First-principles data

H/Si(001)-(2×1), H-covered everywhere but the reaction site, reaction H2O(g) → OH* + H* (dissociative adsorption; OH goes to the Si atom and H to the Ge atom) at the two atoms of one dimer (bare Si and bare Ge), lateral cell area of 2.36 nm²
functional: HSE06-D3(BJ)//r²SCAN+rVV10
remark: r2SCAN+rVV10 missed its lab check on barriers
activation barrier (from the adsorbed state): 0.44 eV
transition-state energy (relative to the separated reactants): -0.31 eV
reverse barrier: 1.98 eV

hydroxylated (-111) surface of monoclinic HfO2 with 2.3 terminal OH/nm² and 2.3 bridging OH/nm², band of the symmetric C-H stretch of CH2 bonded to C and Zn (one mode per cell) at the reacting site after the step O-H* + ZnEt2 → O-ZnEt* + C2H6, A_cell = 1.3 nm²
functional: rev-vdW-DF2
remark: such values missed their lab check in r2SCAN+rVV10; the product may have lower forms
harmonic wavenumber: 2936 cm-1

V_O with added H near the a-SiO2/a-InGaZnO4 interface (model 2), d_int = 0.5 Å (in a-InGaZnO4, from interface #2)
functional: HSE06 hybrid DFT
remark: one site in one model
net spin moment (charge state +1): 0.00 μB
length of the H atom's shortest bond, to In (charge state +1): 1.91 Å
intrinsic atomic orbital (IAO) charge of the H atom (charge state +1): -0.23 e

Cu(111) (clean surface), F atom (in F3Ge; bonded to Ge, and to Cu of the surface; one of 2 alike) of reacted GeF4 (split into F3Ge (on Cu) and F (on Cu)), surface concentration Γ = 1.14 nm⁻²
functional: r²SCAN ΔSCF on r²SCAN+rVV10 geometries
remark: not checked against measurements; other products may be lower
core-level F 1s binding-energy shift (relative to F bonded to Ge in gaseous GeF4, after adding the adsorbate-free surface's work function): -4.89 eV
initial-state part of the F 1s shift (relative to F bonded to Ge in gaseous GeF4, after adding the adsorbate-free surface's work function): -1.56 eV
final-state (screening) part of the F 1s shift (relative to F bonded to Ge in gaseous GeF4, after adding the adsorbate-free surface's work function): -3.33 eV

amorphous form of In2O3, In atom (bonded to 5 O; 3.24 Å from the defect) at interstitial H (charge +1; as a hydroxyl; nearest metals In at 2.7 Å, In at 2.8 Å, In at 3.1 Å, In at 3.2 Å and In at 3.2 Å)
functional: HSE06 on r²SCAN geometries
remark: such values missed their lab check, which had only other elements; a learned potential made the glass; includes a lasting rearrangement of the glass
quadrupole coupling C_Q of ¹¹⁵In: -175 MHz

vapor-phase conversion of TaBr5 and AlH3 into TaHBr4 and AlH2Br by exchange of ligands
functional: ωB97X-D3(BJ)
Ta-Br distance (reacting bond in the first reactant): 2.46 Å
Ta-Br Mayer bond order (reacting bond in the first reactant): 1.15
Hirshfeld charge on the Ta in the first reactant: 0.48 e
Al-H distance (reacting bond in the second reactant): 1.59 Å
Al-H Mayer bond order (reacting bond in the second reactant): 0.95
Hirshfeld charge on the Al in the second reactant: 0.49 e

elementary step SiHCl* + * → SiH* + Cl* on NbSi2(10-12) with Si termination
functional: harmonic transition-state theory on r²SCAN+rVV10//rev-vdW-DF2
remark: the same calculation in rev-vdW-DF2 missed its lab check on barriers; the saddle is mainly another motion than the bond's breaking
log10 of the forward rate constant in s⁻¹ (200 °C): 7.9
log10 of the forward rate constant in s⁻¹ (300 °C): 8.7
log10 of the forward rate constant in s⁻¹ (400 °C): 9.3
log10 of the backward rate constant in s⁻¹ (300 °C, per site at unit coverages): 3.8

4H-SiC, complex of a F substitutional on C and an interstitial O atom, 4H, C(k) site, q = 0, S = 1/2, approx. Cs symmetry
functional: r²SCAN on HSE06 geometries
remark: probably depends on the cell's size
net spin on all the C atoms: 0.19 electrons
net spin on all the F atoms: 0.02 electrons
net spin on all the O atoms: 0.02 electrons
net spin on all the Si atoms: 0.77 electrons

substrate-free ZrO2 film with a thickness of 8 cation layers, cut parallel to the (011) plane of the polar Pca21 crystal, polar c direction, ε∥ = +1.5% (biaxial), each 39 Å² cell carrying 1 extra OH⁻ on its positive surface and 1 extra H⁺ on its negative surface
functional: one-shot HSE06 on r²SCAN+rVV10 orbitals and geometries
remark: not checked against measurements; sensitive to the arrangement of H; the k-mesh can miss a band edge
electron affinity (from the bulk band edge, polarization's positive face): 2.50 eV
electron affinity (from the bulk band edge, polarization's negative face): 1.11 eV

m-HfO2(010) with TiN(001) top and bottom electrodes, Hf atom (bonded to 6 O at 1.96 to 2.25 Å and 1 N at 2.88 Å; 2.8 Å from the defect's centre; 2.8 Å into the monoclinic HfO2(010) from the electrode's outer plane) at an O vacancy (2.0 Å into the monoclinic HfO2(010) from the electrode's outer plane) in a stack
functional: r²SCAN ΔSCF
remark: atoms' shifts narrowly missed their lab check; one small model of the interface; the stack has a lower, rebuilt form; without the defect, a final state screened by an electron from the metal, up to 1 eV under the poorly screened one; the frozen core made Hf's shifts 21% too large in test molecules
core-level Hf 4f binding-energy shift (relative to the same atom without the defect): -0.53 eV

Si–Si bond rupture in aqueous medium with HF as the etching species (silicon represented by the cluster Si(SiH3)F2–SiH3), associative attack at 1 molar etchant, with 3 more water molecules included explicitly
functional: ωB97M-V/C-PCM//B3LYP-D4
remark: this method missed its lab check; the change with temperature is unreliable
log10 of the Eyring rate per bond in s⁻¹ (80 °C, 1 mol/L of etchant): -0.6

Pd on S's site in free-standing monolayer 2H-WS2
functional: HSE06 hybrid DFT
remark: a hybrid suits the metal reservoir poorly; a lower bound, as the guest's own compounds aren't counted; not checked against measurements
formation energy when neutral (W-rich, with Pd from fcc Pd): 1.09 eV
formation energy when neutral (S-rich, with Pd from fcc Pd): 2.47 eV